## α-cristobalite SiO2(101) with 4.9 single silanols per nm², band of the rock of CH3 bonded to O (2 modes per cell) at the reacting site after the step O-H* + SiMe3(OMe) → O-SiMe2(OMe)* + CH4, 1.6 nm² cell
rev-vdW-DF2 results
remark: such values missed their lab check in r2SCAN+rVV10; the product may have lower forms
intensity-weighted centroid of the harmonic frequencies: 1159 1/cm